DFT results

| formula | space group | case | theory | electron work function [eV] |
|---|---|---|---|---|
| (001) C2HfN3Ti4 surface | C2/m, monoclinic | 19.3 Å thick | r²SCAN+SOC | 3.73 |